DFT results

With r²SCAN, we obtain for YInAl4N6 (Cm) a hole effective mass m_h* harmonically averaged over directions of 1.333 m0. With GGA-PBEsol, we obtain for HfSiC2 (R3m) (remark: doubtful) a hole effective mass m_h* harmonically averaged over directions of 1.118 m0. Calculations on SnO (tin oxide) (Pmn21, No. 31) with LDA yield a hole effective mass m_h* harmonically averaged over directions of 0.792 m0. Calculations on Zr4Ni3PdSn4 (P-43m) with GGA-PBE (remark: doubtful: the gap is so narrow that the bands may be inverted) yield a hole effective mass m_h* harmonically averaged over directions of 0.549 m0. Calculations on Na2TaNbO6 (sodium tantalum niobium oxide) (R3, No. 146) with RPBE (remark: doubtful) yield a hole effective mass m_h* harmonically averaged over directions of 4.342 m0. Calculations on a sheet of MnP2SnS6 with r²SCAN yield a hole effective mass m_h* harmonically averaged over directions of 0.650 m0 and a maximum local spin moment of 4.300 μ_B. With MS2, we obtain for PbZnSe2 (lead zinc selenide) (R3m, No. 160) a hole effective mass m_h* harmonically averaged over directions of 0.420 m0. With GGA-PBEsol, we obtain for Ga5AlN6 (gallium aluminum nitride) (Cm, No. 8) a hole effective mass m_h* harmonically averaged over directions of 0.469 m0. With rSCAN, we obtain for Cd2GeSiO6 (R3, No. 146) (remark: doubtful) a hole effective mass m_h* harmonically averaged over directions of 2.422 m0. Calculations on a two-dimensional crystal of WSSe (Cm, No. 8) (3L) with rev-vdW-DF2 yield a hole effective mass m_h* harmonically averaged over directions of 0.938 m0. With r²SCAN, we obtain for GeCSi4 (P-1) a hole effective mass m_h* harmonically averaged over directions of 0.284 m0. Calculations on Mg2Ge2As3P (C2, No. 5) with GGA-PBE yield a hole effective mass m_h* harmonically averaged over directions of 0.162 m0 and an excess enthalpy over a mechanical mixture of I-42d MgGeP2 and I-42d MgGeAs2 of 2.185 meV/atom. With optB88-vdW, we obtain for ordered Hf0.5Zr0.5S2 (C2/m, No. 12) a hole effective mass m_h* harmonically averaged over directions of 0.713 m0. Calculations on SnPtS4 (tin platinum sulfide) (P2/m, No. 10) with GLLB-SC yield a hole effective mass m_h* harmonically averaged over directions of 0.531 m0. As measured, ScAlO3 (perovskite, Pnma) has a shear modulus of 140 GPa (isotropic aggregate value). Calculations on ScAlO3 (scandium aluminum oxide) (R3c, No. 161) with GGA-PBE yield a hole effective mass m_h* harmonically averaged over directions of 1.114 m0, a Voigt–Reuss–Hill shear modulus of 98.05 GPa, a modulus of elasticity (Hill average) of 248.7 GPa, a single-crystal elastic constant C11 of 362.1 GPa and a single-crystal elastic constant C12 of 163.5 GPa. With GGA-PBEsol, we obtain for a sheet of SnGeS4 a hole effective mass m_h* harmonically averaged over directions of 0.496 m0. Calculations on Mg2Zn6S6SeTe (Cm, No. 8) with GGA-PBEsol yield a hole effective mass m_h* harmonically averaged over directions of 0.450 m0 and an excess enthalpy over a mechanical mixture of Cm Zn8S6SeTe and Cm Mg8S6SeTe of 38.16 meV/atom. With LDA, we obtain for Sc2AlInN4 (scandium aluminum indium nitride) (Pmm2, No. 25) (remark: doubtful) a hole effective mass m_h* harmonically averaged over directions of 0.561 m0. With LAK, we obtain for Li6Sb2Se3S3 (P1, No. 1) a hole effective mass m_h* harmonically averaged over directions of 0.993 m0. Calculations on GaSc2AlB2N6 (Cm) with GGA-PBEsol (remark: doubtful) yield a hole effective mass m_h* harmonically averaged over directions of 0.771 m0. Calculations on GaBP2 (P3m1, No. 156) with GGA-PBE yield a hole effective mass m_h* harmonically averaged over directions of 0.320 m0, a Voigt–Reuss–Hill shear modulus of 78.52 GPa, a modulus of elasticity (Hill average) of 187.9 GPa, a single-crystal elastic constant C11 of 204.1 GPa and a single-crystal elastic constant C12 of 46.97 GPa. Calculations on CdMg3Zn2O6 (cadmium magnesium zinc oxide) (P1, No. 1) with GGA-PBEsol yield a hole effective mass m_h* harmonically averaged over directions of 0.941 m0 and an excess enthalpy over a mechanical mixture of R3 CdZn5O6 and R3 CdMg5O6 of -3.927 meV/atom. Calculations on Na3LiC2O6 (Cm) with GGA-PBEsol (remark: doubtful) yield a hole effective mass m_h* harmonically averaged over directions of 2.904 m0. Calculations on a two-dimensional crystal of WMoSSe3 (Cm, No. 8) (2L) with GGA-PBE yield a hole effective mass m_h* harmonically averaged over directions of 1.122 m0. With vdW-DF, we obtain for Be6ZnCdO8 (beryllium zinc cadmium oxide) (Imm2, No. 44) a hole effective mass m_h* harmonically averaged over directions of 1.398 m0. With PBEsol+U, we obtain for BaSrZrTiO6 (F-43m) (remark: doubtful) a hole effective mass m_h* harmonically averaged over directions of 1.146 m0. Calculations on Cd2Mg7ZnTe10 (Pm) with LDA yield a hole effective mass m_h* harmonically averaged over directions of 0.320 m0. With r2SCAN+rVV10, we obtain for a sheet of 3R-WS2 (R3m) (1 layer) a hole effective mass m_h* harmonically averaged over directions of 0.407 m0. Calculations on Zn2ScInAl2O8 (C2/m, No. 12) with GGA-PBEsol yield a hole effective mass m_h* harmonically averaged over directions of 1.521 m0, a Voigt–Reuss–Hill shear modulus of 81.11 GPa, a modulus of elasticity (Hill average) of 210.0 GPa, a highest zone-center phonon frequency of the computed cell of 661.7 cm-1, an excess enthalpy over a mechanical mixture of Imma ZnScAlO4 and Imma ZnInAlO4 of 6.574 meV/atom and a Poisson's ratio (Voigt–Reuss–Hill average) of 0.295. With GGA-PBE, we obtain for Cu2MnSiS4 (Pmn21, No. 31) (remark: doubtful) a hole effective mass m_h* harmonically averaged over directions of 0.658 m0. Calculations on Mg3CdZn4O8 (magnesium cadmium zinc oxide) (P3m1, No. 156) with GGA-PBEsol yield a hole effective mass m_h* harmonically averaged over directions of 0.621 m0 and an excess enthalpy over a mechanical mixture of P3m1 CdZnO2 and P3m1 MgZnO2 of -1.491 meV/atom. Calculations on Mg2Hf2ZrTiO10 (Cm, No. 8) with GGA-PBE (remark: doubtful) yield a hole effective mass m_h* harmonically averaged over directions of 3.336 m0.